DFT results

Q: What does DFT (r2SCAN) give for hexagonal C2MgZr3 (P6_3/mmc)?
A: The shear modulus is 44.1 GPa, the Young's modulus is 117 GPa, the Poisson ratio is 0.33, the density is 5.18 g/cm³, the hydrostatic bulk modulus is 111 GPa and the universal anisotropy index is 5.3.

Task: estimate the DFT (r2SCAN) result for monoclinic SbSc8Te3 (Pm).
Answer: shear modulus 44.3 GPa, Young's modulus 110 GPa, Poisson ratio 0.25, density 5.02 g/cm³, hydrostatic bulk modulus 72.9 GPa and universal anisotropy index 0.30